DFT results

Compound; Space group; Theory; Result
LaCu9Al4; I4/mcm; DFT-r2SCAN; ρ × λ (worst axis) 19.2 ×10⁻¹⁶ Ω m²
monoclinic Mg₁₆Al₁₂Sb; Cm; DFT-r2SCAN; ρ × λ (worst axis) 24.8 ×10⁻¹⁶ Ω m²
orthorhombic AgCuSn₂Te₄; Fmm2; r2SCAN+rVV10; ρ × λ (worst axis) 120 ×10⁻¹⁶ Ω m²
rhombohedral ZnAl₃; R-3m; DFT-r2SCAN; ρ × λ (worst axis) 6.67 ×10⁻¹⁶ Ω m²
Nb3VS6; P6322; DFT-r2SCAN; ρ × λ (worst axis) 870 ×10⁻¹⁶ Ω m²
Cu2InGa2; P63/mmc; DFT-r2SCAN; ρ × λ (worst axis) 10.7 ×10⁻¹⁶ Ω m²
orthorhombic SrMg₂Ga₄; Immm; DFT-r2SCAN; ρ × λ (worst axis) 23.1 ×10⁻¹⁶ Ω m²
monoclinic La₃Zn₄Ge₂; C2/m; DFT-r2SCAN; ρ × λ (worst axis) 61.7 ×10⁻¹⁶ Ω m²
La3Ag4In4; Immm; DFT-r2SCAN; "ρ × λ (worst axis) 33.4 ×10⁻¹⁶ Ω m²; spin polarization P of the electric current 5 %"
tetragonal BaNiPdSb₂; I-4m2; DFT-r2SCAN; ρ × λ (worst axis) 16.7 ×10⁻¹⁶ Ω m²
tetragonal Hf₂Pt₉Zn; P4/mmm; DFT-r2SCAN; ρ × λ (worst axis) 21.4 ×10⁻¹⁶ Ω m²
Ba8IrPt3; R-3m; r2SCAN+rVV10; ρ × λ (worst axis) 41.4 ×10⁻¹⁶ Ω m²
tetragonal LaNiPdGe₂; I-4m2; DFT-r2SCAN; ρ × λ (worst axis) 13.9 ×10⁻¹⁶ Ω m²
tetragonal BaIr₂Sn₂; I4/mmm; DFT-r2SCAN; ρ × λ (worst axis) 35.8 ×10⁻¹⁶ Ω m²
tetragonal TiNb₅Sn₂; P-4m2; DFT-r2SCAN; ρ × λ (worst axis) 17.5 ×10⁻¹⁶ Ω m²
Pd2CuZn6; P6/mmm; DFT-r2SCAN; ρ × λ (worst axis) 11.7 ×10⁻¹⁶ Ω m²
tetragonal Nb₄ZnGa; P4/mcc; DFT-r2SCAN; ρ × λ (worst axis) 21.7 ×10⁻¹⁶ Ω m²
orthorhombic Mg₂Ag₇InSb₂; Cmmm; DFT-r2SCAN; ρ × λ (worst axis) 36.6 ×10⁻¹⁶ Ω m²
monoclinic BaPdSi; P2₁/c; DFT-r2SCAN; ρ × λ (worst axis) 60.1 ×10⁻¹⁶ Ω m²
tetragonal Nb₂VFe; P4/mmm; DFT-r2SCAN; "ρ × λ (worst axis) 9.50 ×10⁻¹⁶ Ω m²; spin polarization P of the electric current -13 %"
Y3RhPd2In2Sn; Amm2; DFT-r2SCAN; ρ × λ (worst axis) 28.1 ×10⁻¹⁶ Ω m²
Ho7Co6Sn23; P-3m1; DFT-r2SCAN; ρ × λ (worst axis) 60.3 ×10⁻¹⁶ Ω m²
hexagonal Ru₃Rh; P6₃/mmc; DFT-r2SCAN; ρ × λ (worst axis) 6.04 ×10⁻¹⁶ Ω m²
orthorhombic TaFe₅Pt₆; Cmmm; DFT-r2SCAN; "ρ × λ (worst axis) 13.1 ×10⁻¹⁶ Ω m²; spin polarization P of the electric current 9 %"
hexagonal Ti₆SiTe₂; P-62m; DFT-r2SCAN; "ρ × λ (worst axis) 50.0 ×10⁻¹⁶ Ω m²; spin polarization P of the electric current -4 %"
tetragonal Ti₂Rh₉Zn; P4/mmm; DFT-r2SCAN; ρ × λ (worst axis) 10.6 ×10⁻¹⁶ Ω m²
tetragonal Zr₂Ni₂Sn; P4/mbm; DFT-r2SCAN; ρ × λ (worst axis) 36.1 ×10⁻¹⁶ Ω m²
In3Se; Cmmm; r2SCAN+rVV10; ρ × λ (worst axis) 18.0 ×10⁻¹⁶ Ω m²
tetragonal Mg₅Ag₄Bi; P4/mmm; DFT-r2SCAN; ρ × λ (worst axis) 18.8 ×10⁻¹⁶ Ω m²
orthorhombic Nb₂V₃B₆; Cmmm; DFT-r2SCAN; ρ × λ (worst axis) 16.2 ×10⁻¹⁶ Ω m²
tetragonal BaSrSb; P4/nmm; r2SCAN+rVV10; ρ × λ (worst axis) 600 ×10⁻¹⁶ Ω m²
orthorhombic Zr₃Al; Pmmn; DFT-r2SCAN; ρ × λ (worst axis) 28.4 ×10⁻¹⁶ Ω m²